DFT results

Within ωB97M-V/C-PCM//B3LYP-D4, H2O2 oxidation of the Ge–Ge linkage of GeF3-GeH3 (a molecular model of germanium) in water (3 extra explicit H2O, [etchant] = 1 M, multistep oxidation pathway) (remark: this method missed its lab check; B3LYP-D4 and ωB97M-V disagree, so the saddle may be misplaced; ωB97M-V's barriers for Ge and SiGe are far above those from measured etch rates) is found to have a Gibbs free energy barrier at 25 °C (largest rise from the reactants or any preceding minimum) of 82.6 kJ mol⁻¹ and a log10 of the reaction rate per bond in 1/s from the Eyring equation at 25 °C with 1 M etchant of -1.7.
Within ωB97M-V/C-PCM//B3LYP-D4, the aqueous cleavage of the Si-Si bond of Si(OSiH3)3-SiH3 (a cluster model of silicon under its native oxide) by HF (3 further explicit waters, etchant at 1 mol/L, associative path) (remark: this method missed its lab check) is found to have a Gibbs free energy barrier at 25 °C (largest rise from the reactants or any preceding minimum) of 116.4 kJ mol⁻¹ and a log10 of the reaction rate per bond in 1/s from the Eyring equation at 25 °C with 1 M etchant of -7.6.
the aqueous oxidation of the Si-Si bond of SiH2(OH)-Si(SiH3)2GeH3 (a cluster model of SiGe) by HO2⁻ (3 extra explicit H2O, [etchant] = 1 M, multistep oxidation pathway) was studied in LC-ωPBE-D3(BJ)/SMD//B3LYP-D4 (remark: this method missed its lab check), where its Gibbs free energy barrier at 25 °C (largest rise from the reactants or any preceding minimum) equals 38.2 kJ mol⁻¹ and its log10 of the reaction rate per bond in 1/s from the Eyring equation at 25 °C with 1 M etchant equals 6.1.
Within r2SCAN-D4/SMD//B3LYP-D4, nucleophilic cleavage of the Si–O bond of Si(OH)3–OZr(OH)3, a molecular model of zirconium silicate, by the F⁻ ion in water (1 M etchant, 3 more waters treated explicitly, associative channel) (remark: this method missed its lab check; the metal has fewer neighbors than in many solids, so may react far more easily than its film; the metal may hold too few waters; forms with a further bridge, which can be much lower, were left out) is found to have a Gibbs free energy barrier at 25 °C (largest rise from the reactants or any preceding minimum) of 71.9 kJ mol⁻¹ and a log10 of the reaction rate per bond in 1/s from the Eyring equation at 25 °C with 1 M etchant of 0.2.